First-principles data

PBEsol run on NiCuSb2 (P-3m1), -2% biaxial strain in the (11-20) plane finished: DOS within ~0.2 eV of E_F = 0.377 states/eV per atom, ⟨v_F⟩ = 7.358 10⁵ m/s, total energy per atom referenced to zero strain = 8.008 meV/atom, avg. in-plane stress (+ = tension) = -3.698 GPa
mBEEF run on Y2LuInO (P4/mmm) finished: DOS within ~0.2 eV of E_F = 0.640 states/eV per atom
optB86b-vdW run on Mg2AlSn (I4/mmm) finished: DOS within ~0.2 eV of E_F = 0.425 states/eV per atom, ⟨v_F⟩ = 11.97 10⁵ m/s, isotropically averaged Drude plasma energy = 9.065 eV, ħω_p,ab = 9.577 eV, Drude plasma energy ħω_p along the c axis = 7.943 eV, orientationally averaged ρλ figure of merit = 7.917 10⁻¹⁶ Ω m²
WC run on MnIr5 (Cmmm) finished: DOS within ~0.2 eV of E_F = 0.857 states/eV per atom, near-E_F spin polarization = 21.55 %, largest local spin magnetic moment μ_spin = 2.598 μ_B